Simulation summary

With PBEsol, we obtain for the (010) facet of monoclinic zinc cadmium mercury telluride (Zn2CdHg3Te6) (space group Cm, no. 8) (13.4 Å thick) an ionization energy of 5.11 eV.